{"compound": "reaction Rh(EtCp)(chd)* → Rh(cyclo[C(CHCH3)CHCHCHCH])(chd)* + H* on Rh(111) precovered with 7.6 CO per nm²", "system": "1.57 nm² cell, chd: 1,3-cyclohexadiene", "method": "harmonic transition-state theory on optB88-vdW//rev-vdW-DF2", "remark": "the same calculation in rev-vdW-DF2 missed its lab check on clean surfaces' barriers; may be too fast, as any rise to the separated fragments isn't counted", "log10 of the forward rate constant in s⁻¹ (200 °C)": 7.7, "log10 of the forward rate constant in s⁻¹ (300 °C)": 8.6, "log10 of the forward rate constant in s⁻¹ (400 °C)": 9.2}
{"compound": "reaction Ni(dmap)2* → Ni(dmap)* + dmap* on Ni/Si-terminated NiSi(111) precovered with 2.6 Si per nm²", "system": "1.54 nm² cell, dmap: 1-dimethylamino-2-propoxide", "method": "harmonic transition-state theory on RPBE//rev-vdW-DF2", "remark": "the path may rise further; only an estimate, as no saddle converged; may be too fast, as any rise to the separated fragments isn't counted", "log10 of the forward rate constant in s⁻¹ (200 °C)": 6.7, "log10 of the forward rate constant in s⁻¹ (300 °C)": 7.6, "log10 of the forward rate constant in s⁻¹ (400 °C)": 8.3, "log10 of the reaction probability per collision from the gas (300 °C)": -8.6}
{"compound": "the reaction AlI3* → AlI2* + I* on Al-terminated γ-TiAl(110) precovered with 8.8 CH3 per nm²", "system": "1.37 nm² cell", "method": "harmonic transition-state theory on RPBE//rev-vdW-DF2", "remark": "the surface itself rearranges; an adsorbed state may be short-lived; it may split as it lands; the layer has a lower arrangement that the search missed; the barrier may be too high, as the path starts above the reactants' lowest state; the saddle has no imaginary mode on a rigid slab; the search may have missed a lower arrangement of the layer; may include a further rebuilding of the surface; the layer is metastable; may be too fast, as any rise to the separated fragments isn't counted; the reactant is unbound in this method, so this means little", "log10 of the forward rate constant in s⁻¹ (200 °C)": -0.6, "log10 of the forward rate constant in s⁻¹ (300 °C)": 1.6, "log10 of the forward rate constant in s⁻¹ (400 °C)": 3.1}
{"compound": "CH3CH2I* → CH3CHI* + H* on Ru(0001) precovered with 11.8 F/nm²", "system": "lateral cell area: 1.02 nm²", "method": "harmonic transition-state theory on r2SCAN+rVV10//rev-vdW-DF2", "remark": "the same calculation in rev-vdW-DF2 missed its lab check on clean surfaces' barriers; the barrier may be far too high, as the path may not begin at the reactant's lowest pose", "log10 of the forward rate constant in s⁻¹ (200 °C)": -3.8, "log10 of the forward rate constant in s⁻¹ (300 °C)": -1.1, "log10 of the forward rate constant in s⁻¹ (400 °C)": 0.9, "log10 of the backward rate constant in s⁻¹ (300 °C, per site at unit coverages)": 12.3, "log10 of the reaction probability per collision from the gas (300 °C, if the layer doesn't block it)": -5.9}
{"compound": "the reaction Ir(C2H4)2(Cp)* → Ir(C2H4)(Cp)* + C2H4* on Ir(211) precovered with 7.7 CO per nm²", "system": "1.82 nm² cell", "method": "harmonic transition-state theory on rev-vdW-DF2", "remark": "this method missed its lab check on clean surfaces' barriers; may be too fast, as any rise to the separated fragments isn't counted", "log10 of the forward rate constant in s⁻¹ (200 °C)": 12.1, "log10 of the forward rate constant in s⁻¹ (300 °C)": 12.3, "log10 of the forward rate constant in s⁻¹ (400 °C)": 12.4}
{"compound": "reaction Zr(CH3O)(MeCp)2(CH3)* → Zr(CH3O)(MeCp)2(CH2)* + H* on Al-terminated D023-ZrAl3(110)", "method": "harmonic transition-state theory on rev-vdW-DF2", "remark": "this method missed its lab check on barriers", "log10 of the forward rate constant in s⁻¹ (200 °C)": 7.1, "log10 of the forward rate constant in s⁻¹ (300 °C)": 8.0, "log10 of the forward rate constant in s⁻¹ (400 °C)": 8.7, "log10 of the backward rate constant in s⁻¹ (300 °C, per site at unit coverages)": 1.6, "log10 of the reaction probability per collision from the gas (300 °C)": -1.2}
{"compound": "MoO(C6H6)(a) → Mo(C6H6)(a) + O(a) on the Mo(110) surface with a preadsorbed oxygen density of 10.7 atoms/nm²", "system": "lateral cell area: 1.12 nm²", "method": "harmonic transition-state theory on rev-vdW-DF2", "remark": "this method missed its lab check on clean surfaces' barriers; the layer rearranges into a higher form than its reference, and a lower one may exist; the layer has a lower arrangement that the search missed; the barrier may be far too high, as the path may not begin at the reactant's lowest pose; may be too fast, as any rise to the separated fragments isn't counted", "log10 of the forward rate constant in s⁻¹ (400 °C)": 0.6}
{"compound": "the reaction SiCl4* → SiCl3* + Cl* on Si-terminated PtSi(011) (axes b < a < c) precovered with 3.8 PF3 per nm²", "system": "1.58 nm² cell", "method": "harmonic transition-state theory on optB88-vdW//rev-vdW-DF2", "remark": "the same calculation in rev-vdW-DF2 missed its lab check on clean surfaces' barriers; the layer has a lower arrangement that the search missed; the barrier may be too high, as the path starts above the reactants' lowest state; the surface itself rearranges; the layer rearranges into a higher form than its reference, and a lower one may exist; may be too fast, as any rise to the separated fragments isn't counted", "log10 of the forward rate constant in s⁻¹ (200 °C)": 1.1, "log10 of the forward rate constant in s⁻¹ (300 °C)": 3.0, "log10 of the forward rate constant in s⁻¹ (400 °C)": 4.4, "log10 of the reaction probability per collision from the gas (300 °C, if the layer doesn't block it)": -8.4}
{"compound": "surface reaction SiH2Cl2_ad → SiHCl2_ad + H_ad on Si-terminated TaSi2(10-12) in the presence of 17.7 coadsorbed Ta per nm²", "system": "lateral cell area: 1.53 nm²", "method": "harmonic transition-state theory on RPBE//rev-vdW-DF2", "remark": "the surface itself rearranges; an adsorbed state may be short-lived; it may split as it lands; the layer has a lower arrangement that the search missed; the barrier may be far too high, as the path may not begin at the reactant's lowest pose; the saddle is mainly another motion than the bond's breaking; further bonds break past the saddle", "log10 of the forward rate constant in s⁻¹ (200 °C)": -16.8, "log10 of the forward rate constant in s⁻¹ (300 °C)": -11.4, "log10 of the forward rate constant in s⁻¹ (400 °C)": -7.6}
{"compound": "cyclo[CCHCHCHCHCH]* → cyclo[CCCHCHCHCH]* + H* step on C54-TiSi2(131) (Si/Ti termination, axes a < b < c)", "method": "harmonic transition-state theory on optB88-vdW//rev-vdW-DF2", "remark": "the same calculation in rev-vdW-DF2 missed its lab check on barriers", "log10 of the forward rate constant in s⁻¹ (200 °C)": 4.6, "log10 of the forward rate constant in s⁻¹ (300 °C)": 6.1, "log10 of the forward rate constant in s⁻¹ (400 °C)": 7.1, "log10 of the backward rate constant in s⁻¹ (300 °C, per site at unit coverages)": 6.8}
{"compound": "the reaction Si3H8* → SiH3SiHSiH3* + H* on Si-terminated Mo3Si(110) precovered with 5.9 I per nm²", "system": "1.35 nm² cell", "method": "harmonic transition-state theory on r2SCAN+rVV10//rev-vdW-DF2", "remark": "the same calculation in rev-vdW-DF2 missed its lab check on clean surfaces' barriers; it may split as it lands; the layer rearranges into a higher form than its reference, and a lower one may exist", "log10 of the forward rate constant in s⁻¹ (200 °C)": -1.1, "log10 of the forward rate constant in s⁻¹ (300 °C)": 0.9, "log10 of the forward rate constant in s⁻¹ (400 °C)": 2.2}
{"compound": "surface decomposition of CH3NCH2* to CH3NCH* + H* on the Al termination of Ni2Al3(10-11)", "method": "harmonic transition-state theory on r2SCAN+rVV10//rev-vdW-DF2", "remark": "the same calculation in rev-vdW-DF2 missed its lab check on barriers", "log10 of the forward rate constant in s⁻¹ (200 °C)": 7.5, "log10 of the forward rate constant in s⁻¹ (300 °C)": 8.6, "log10 of the forward rate constant in s⁻¹ (400 °C)": 9.3, "log10 of the backward rate constant in s⁻¹ (300 °C, per site at unit coverages)": 5.5, "log10 of the reaction probability per collision from the gas (300 °C)": 0.0}
{"compound": "Al(CH3)ClI* → Al(CH3)Cl* + I* step on a η2-CuAl(001) slab with Al/Cu termination, Miller indices referred to axes b < c < a", "method": "harmonic transition-state theory on optB88-vdW//rev-vdW-DF2", "remark": "the same calculation in rev-vdW-DF2 missed its lab check on barriers", "log10 of the forward rate constant in s⁻¹ (200 °C)": 8.4, "log10 of the forward rate constant in s⁻¹ (300 °C)": 9.2, "log10 of the forward rate constant in s⁻¹ (400 °C)": 9.7, "log10 of the backward rate constant in s⁻¹ (300 °C, per site at unit coverages)": 8.8, "log10 of the reaction probability per collision from the gas (300 °C)": 0.0}
{"compound": "reaction Ni(Me-amd)2* → Ni(CH3NC(CH3)NCH2)(Me-amd)* + H* on Ni(111)", "system": "Me-amd: N,N'-dimethylacetamidinate", "method": "harmonic transition-state theory on RPBE//rev-vdW-DF2", "remark": "the reactant is unbound in this method, so this means little", "log10 of the forward rate constant in s⁻¹ (200 °C)": 6.5, "log10 of the forward rate constant in s⁻¹ (300 °C)": 7.7, "log10 of the forward rate constant in s⁻¹ (400 °C)": 8.5}
{"compound": "dissociation of adsorbed SiF(CH3)2 into adsorbed Si(CH3)2 and F on Pt(111)", "method": "harmonic transition-state theory on RPBE//rev-vdW-DF2", "log10 of the forward rate constant in s⁻¹ (200 °C)": -4.6, "log10 of the forward rate constant in s⁻¹ (300 °C)": -1.6, "log10 of the forward rate constant in s⁻¹ (400 °C)": 0.6, "log10 of the backward rate constant in s⁻¹ (300 °C, per site at unit coverages)": 11.0}
{"compound": "bond scission in MoBr2* yielding MoBr* + Br* on hexagonal MoSi2(10-11) terminated by Si atoms", "method": "harmonic transition-state theory on rev-vdW-DF2", "remark": "this method missed its lab check on barriers", "log10 of the forward rate constant in s⁻¹ (200 °C)": 9.5, "log10 of the forward rate constant in s⁻¹ (300 °C)": 10.0, "log10 of the forward rate constant in s⁻¹ (400 °C)": 10.4}
{"compound": "the reaction SiH4* → SiH3* + H* on Si-terminated NiSi2(111) precovered with 1.7 PF3 per nm²", "system": "1.15 nm² cell", "method": "harmonic transition-state theory on r2SCAN+rVV10//rev-vdW-DF2", "remark": "the same calculation in rev-vdW-DF2 missed its lab check on clean surfaces' barriers", "log10 of the forward rate constant in s⁻¹ (200 °C)": 4.9, "log10 of the forward rate constant in s⁻¹ (300 °C)": 6.1, "log10 of the forward rate constant in s⁻¹ (400 °C)": 6.9, "log10 of the reaction probability per collision from the gas (300 °C, if the layer doesn't block it)": -5.7}
{"compound": "SiH3I* → SiH2I* + H* on the Sc/Si-terminated ScSi(010) surface (lattice constants c < a < b)", "method": "harmonic transition-state theory on optB88-vdW//rev-vdW-DF2", "remark": "the same calculation in rev-vdW-DF2 missed its lab check on barriers; a pose with a barely broken bond is lower; the path may rise further; the barrier may be far too high, as the path may not begin at the reactant's lowest pose; it probably has a faster way to split; only an estimate, as no saddle converged", "log10 of the forward rate constant in s⁻¹ (200 °C)": 0.4, "log10 of the forward rate constant in s⁻¹ (300 °C)": 2.6, "log10 of the forward rate constant in s⁻¹ (400 °C)": 4.2}
{"compound": "surface decomposition of CH3O* to HCHO* + H* on the Si termination of Mo5Si3(110)", "method": "harmonic transition-state theory on optB88-vdW//rev-vdW-DF2", "remark": "the same calculation in rev-vdW-DF2 missed its lab check on barriers", "log10 of the forward rate constant in s⁻¹ (200 °C)": -2.6, "log10 of the forward rate constant in s⁻¹ (300 °C)": 0.1, "log10 of the forward rate constant in s⁻¹ (400 °C)": 2.0, "log10 of the backward rate constant in s⁻¹ (300 °C, per site at unit coverages)": 0.4}
{"compound": "the reaction CH3CCH* → CH2CCH* + H* on Co/Si-terminated CoSi2(110)", "method": "harmonic transition-state theory on r2SCAN+rVV10//rev-vdW-DF2", "remark": "the same calculation in rev-vdW-DF2 missed its lab check on barriers", "log10 of the forward rate constant in s⁻¹ (200 °C)": 1.0, "log10 of the forward rate constant in s⁻¹ (300 °C)": 3.1, "log10 of the forward rate constant in s⁻¹ (400 °C)": 4.5, "log10 of the backward rate constant in s⁻¹ (300 °C, per site at unit coverages)": 7.7, "log10 of the reaction probability per collision from the gas (300 °C)": 0.0}
{"compound": "SiBrI2* → SiBrI* + I* elementary reaction on Si-terminated ZrSi2 ((021) facet, axes c < a < b)", "method": "harmonic transition-state theory on r2SCAN+rVV10//rev-vdW-DF2", "remark": "the same calculation in rev-vdW-DF2 missed its lab check on barriers; no saddle, as the path falls straight to the products", "log10 of the forward rate constant in s⁻¹ (200 °C)": 12.3, "log10 of the forward rate constant in s⁻¹ (300 °C)": 12.3, "log10 of the forward rate constant in s⁻¹ (400 °C)": 12.3, "log10 of the backward rate constant in s⁻¹ (300 °C, per site at unit coverages)": 2.9}
{"compound": "elementary step CH3CHCH* → CH3CCH* + H* on the Al/Cu-terminated θ-CuAl2(101) surface", "method": "harmonic transition-state theory on optB88-vdW//rev-vdW-DF2", "remark": "the same calculation in rev-vdW-DF2 missed its lab check on barriers", "log10 of the forward rate constant in s⁻¹ (200 °C)": 1.1, "log10 of the forward rate constant in s⁻¹ (300 °C)": 3.1, "log10 of the forward rate constant in s⁻¹ (400 °C)": 4.6, "log10 of the backward rate constant in s⁻¹ (300 °C, per site at unit coverages)": 3.9}
{"compound": "the reaction Hf(CH3)2Cp2* + H* → Hf(CH3)2(Cp)* + CpH* on Hf/N-terminated HfN(100)", "method": "harmonic transition-state theory on rev-vdW-DF2", "remark": "this method missed its lab check on barriers; an adsorbed state has a lower form, perhaps behind a barrier; the saddle is only one stage's, and another may be higher; a lower minimum lies just before the saddle; DFT didn't follow the whole path", "log10 of the forward rate constant in s⁻¹ (200 °C, per site at unit coverages)": -2.4, "log10 of the forward rate constant in s⁻¹ (300 °C, per site at unit coverages)": -0.1, "log10 of the forward rate constant in s⁻¹ (400 °C, per site at unit coverages)": 1.5}
{"compound": "SiH3N(CH3)2* → N(CH3)2* + SiH3* step on Si-terminated tetragonal-phase WSi2(112) at an F pre-coverage of 14.5 nm⁻²", "system": "lateral cell area: 1.24 nm²", "method": "harmonic transition-state theory on RPBE//rev-vdW-DF2", "remark": "the surface itself rearranges; the layer rearranges into a higher form than its reference, and a lower one may exist; the layer has a lower arrangement that the search missed; the barrier may be too high, as the path starts above the reactants' lowest state; may include a further rebuilding of the surface; may be too fast, as any rise to the separated fragments isn't counted; the reactant is unbound in this method, so this means little", "log10 of the forward rate constant in s⁻¹ (200 °C)": -17.6, "log10 of the forward rate constant in s⁻¹ (300 °C)": -12.1, "log10 of the forward rate constant in s⁻¹ (400 °C)": -8.3}
{"compound": "SiClI3(ads) → SiClI2(ads) + I(ads) on HfSi(210) (Si termination, b < c < a setting)", "method": "harmonic transition-state theory on optB88-vdW//rev-vdW-DF2", "remark": "the same calculation in rev-vdW-DF2 missed its lab check on barriers; an adsorbate has partly split; a pose with a barely broken bond is lower; it probably has a faster way to split", "log10 of the forward rate constant in s⁻¹ (200 °C)": 12.3, "log10 of the forward rate constant in s⁻¹ (300 °C)": 12.3, "log10 of the forward rate constant in s⁻¹ (400 °C)": 12.3}
{"compound": "dissociation of Al(CH3)2Cl* into Al(CH3)Cl* and CH3* on the Al/Ir-terminated IrAl(110) surface precovered with 15.6 Ir atoms per nm²", "system": "lateral cell area: 1.02 nm²", "method": "harmonic transition-state theory on optB88-vdW//rev-vdW-DF2", "remark": "the same calculation in rev-vdW-DF2 missed its lab check on clean surfaces' barriers; a bond is so stretched that an adsorbate may be little more than its pieces; an adsorbed state may be short-lived; it may split as it lands; may be too fast, as any rise to the separated fragments isn't counted; further bonds break past the saddle", "log10 of the forward rate constant in s⁻¹ (200 °C)": 12.2, "log10 of the forward rate constant in s⁻¹ (300 °C)": 12.4, "log10 of the forward rate constant in s⁻¹ (400 °C)": 12.6}
{"compound": "conversion of adsorbed Ti(CH3)Cl3 and adsorbed AlCl2 into adsorbed Ti(CH3)Cl2 and adsorbed AlCl3 on Al-terminated Al3Ti(110)", "method": "harmonic transition-state theory on rev-vdW-DF2", "remark": "this method missed its lab check on barriers", "log10 of the forward rate constant in s⁻¹ (200 °C, per site at unit coverages)": 8.7, "log10 of the forward rate constant in s⁻¹ (300 °C, per site at unit coverages)": 9.4, "log10 of the forward rate constant in s⁻¹ (400 °C, per site at unit coverages)": 9.8, "log10 of the backward rate constant in s⁻¹ (300 °C, per site at unit coverages)": 10.8}
{"compound": "the reaction W(C6H6)* → W* + C6H6* on W(110)", "method": "harmonic transition-state theory on RPBE//rev-vdW-DF2", "remark": "an adsorbate's ring lies on the surface, and has nearly left its metal", "log10 of the forward rate constant in s⁻¹ (200 °C)": 8.7, "log10 of the forward rate constant in s⁻¹ (300 °C)": 9.5, "log10 of the forward rate constant in s⁻¹ (400 °C)": 10.0}
{"compound": "reaction Al(EtCp)(CH3)* → Al(EtCp)* + CH3* on Al-terminated NiAl(100)", "method": "harmonic transition-state theory on RPBE//rev-vdW-DF2", "remark": "an adsorbate's ring lies on the surface, and has nearly left its metal", "log10 of the forward rate constant in s⁻¹ (200 °C)": 3.4, "log10 of the forward rate constant in s⁻¹ (300 °C)": 5.0, "log10 of the forward rate constant in s⁻¹ (400 °C)": 6.1, "log10 of the backward rate constant in s⁻¹ (300 °C, per site at unit coverages)": 2.9}
{"compound": "the reaction Sc(Me-amd)Cp2* → ScCp2* + Me-amd* on Al/Sc-terminated Al3Sc(111) precovered with 6.9 H per nm²", "system": "2.03 nm² cell, Me-amd: N,N'-dimethylacetamidinate", "method": "harmonic transition-state theory on RPBE//rev-vdW-DF2", "remark": "the search may have missed a lower arrangement of the layer; only an estimate, as no saddle converged; may be too fast, as any rise to the separated fragments isn't counted; further bonds break past the saddle; the reactant is unbound in this method, so this means little", "log10 of the forward rate constant in s⁻¹ (200 °C)": -9.3, "log10 of the forward rate constant in s⁻¹ (300 °C)": -5.8, "log10 of the forward rate constant in s⁻¹ (400 °C)": -3.4}